Calculated properties

compound; space group; theory; remark; result
SrScMgPt2; I-4m2; DFT (r2SCAN); -; "width of hyperbolic range 0.00 eV; mean interband ε2 from 800 to 2500 nm 25"
Fe3Ir; R-3m; DFT (r2SCAN); -; "interband ε2 (0.5 eV) 64; interband ε2 (0.75 eV) 55; interband ε2 (1 eV) 42; interband ε2 (1.25 eV) 34; interband ε2 (1.5 eV) 27; interband ε2 (2 eV) 20"
La6GeP2Te3; C2/m; r2SCAN+rVV10; -; "absorption of a small sphere in water (400 to 700 nm) 10 μm²/μm³; absorption of a small sphere in water (700 to 1350 nm) 9.8 μm²/μm³"
SnBi; Imm2; r2SCAN+rVV10; -; "mean Bader charge (Sn) 0.11 e; mean Bader charge (Bi) -0.11 e"
La2AsO2; I4/mmm; DFT (r2SCAN); -; "wavelength (dip in reflectance) 590 nm; reflectance (dip in reflectance) 7 %"
LiSr3MoO6; C2/c; r2SCAN+U; -; "elastic constant (C44) 46.8 GPa; elastic constant (C55) 63.4 GPa; elastic constant (C66) 46.8 GPa; elastic constant (C15) 2.9 GPa; elastic constant (C25) -16.7 GPa; elastic constant (C35) -3.7 GPa"
VFeRuGa; F-43m; DFT (r2SCAN); metallic, and in good metals electrons carry most of the heat; "bulk over shear modulus 1.63; longitudinal sound speed 6.19 km/s; transverse sound speed 3.60 km/s; mean sound speed 4.00 km/s; Debye temperature 512 K; minimum lattice thermal conductivity 1.4 W/(m K)"
Ho2Si4CN6; P2_1/c; DFT (r2SCAN); 4f levels left out; calculated band gap 3.66 eV
SrNiUS4; P2_1/m; DFT (r2SCAN); -; "site moments (Ni) -0.59 μB; site moments (U) 1.83 μB"
Mo2CrFe3; R-3m; DFT (r2SCAN); -; states at the Fermi level 1.17 per eV per atom
Rh4Pt3Sn; C2/m; DFT (r2SCAN); -; "mean Bader basin volume (Rh) 14.3 Å³; mean Bader basin volume (Pt) 16.3 Å³; mean Bader basin volume (Sn) 13.7 Å³"
RbK2Gd(AsO4)2; P-3m1; r2SCAN shifted to the HSE06 gap; -; "refractive index at long wavelengths 1.68; electronic permittivity 2.81; refractive index at 589 nm 1.70; birefringence at long wavelengths 0.026; birefringence at 589 nm 0.027; Abbe number 53"